crystal	space group	system	method	remark	total magnetic moment difference (cell with one vacancy minus perfect cell) [μB]
Mo5Ti11N15	P4mm, No. 99	neutral nitrogen vacancy defect	DFT (PBEsol)	-	0.00
CaTeO4 (calcium tellurate)	Pbcn, No. 60	neutral oxygen vacancy defect	r2SCAN meta-GGA	-	0.00
TaMn2Cu3Rb6Se4S8	Fddd, No. 70	neutral copper vacancy defect	r2SCAN meta-GGA	-	-1
Zn5Cd2Cu2GeS10	C2, No. 5	neutral cadmium vacancy defect	r²SCAN+rVV10	-	0.00
Cu2TlSe2	I4/mmm, No. 139	neutral selenium vacancy defect	r2SCAN meta-GGA	-	0.00
GaBa3N3	P6_3/m, No. 176	neutral nitrogen vacancy defect	r2SCAN meta-GGA	unsure	0.00
ZnKHTe	P6_3mc, No. 186	neutral zinc vacancy defect	r²SCAN+rVV10	-	0.00
WS	P63/m	neutral S vacancy	r²SCAN+D4	-	0.00
CsKSi2	P23	neutral K vacancy	r2SCAN meta-GGA	-	1
Sn2InAgSe2S4	I4_1/amd, No. 141	neutral silver vacancy defect	r2SCAN meta-GGA	-	0.00
Li6Zn6V5SbO24	P1	neutral O vacancy	DFT (PBEsol)	-	0.00
Pd3K2S4	Fmmm, No. 69	neutral sulfur vacancy defect	r2SCAN meta-GGA	-	0.00
Pr3CBr5	C2/m, No. 12	neutral praseodymium vacancy defect	r²SCAN+rVV10	4f moments left out	1
Cu12Sb3AsS16	Amm2, No. 38	neutral copper vacancy defect	r2SCAN meta-GGA	-	0.00
Al3FeBe2O8	P2_1/m, No. 11	neutral oxygen vacancy defect	r²SCAN+U	-	0.00
La3Ni4O12	R-3c	neutral O vacancy	r2SCAN meta-GGA	-	2.1
SrAg3Ru4O12	C2/m	neutral O vacancy	r2SCAN meta-GGA	-	-2.79
NiMg3LiO5	Cm, No. 8	neutral oxygen vacancy defect	r²SCAN+U	-	0.00
NiCoGe	P6_3/mmc, No. 194	neutral nickel vacancy defect	r2SCAN meta-GGA	-	0.10
V4CoLiO8	R-3m, No. 166	neutral oxygen vacancy defect	r2SCAN meta-GGA	-	0.00
Mg2CaLi2GeTe2	R-3m, No. 166	neutral tellurium vacancy defect	r²SCAN+rVV10	-	0.00
SnMg7Ag2Te10	P2, No. 3	neutral silver vacancy defect	r²SCAN+rVV10	-	0.93
Bi2Ge3Se6	R3m, No. 160	neutral germanium vacancy defect	r²SCAN+rVV10	-	0.00
Nb3Sn (niobium-three-tin)	P4/mmm, No. 123	neutral niobium vacancy defect	r2SCAN meta-GGA	-	0.00
Nd28C2O41	P3	neutral Nd vacancy	r2SCAN meta-GGA	4f moments left out	1
Au2CaRbAs2	P-3m1, No. 164	neutral calcium vacancy defect	r2SCAN meta-GGA	-	0.00
AlGaLa2O6	R-3, No. 148	neutral oxygen vacancy defect	r2SCAN meta-GGA	-	0.00
K2BeSiH6	P3m1	neutral Si vacancy	r2SCAN meta-GGA	-	0.00
Te2Se	P63mc	neutral Te vacancy	r²SCAN+rVV10	-	0.00
Au6Cu2HfPa3	P6/mmm, No. 191	neutral copper vacancy defect	r2SCAN meta-GGA	-	-0.41
NaBiS2	C2/c	neutral Bi vacancy	r²SCAN+rVV10	-	1
WAs2O7	C2, No. 5	neutral oxygen vacancy defect	r²SCAN+U	-	0.00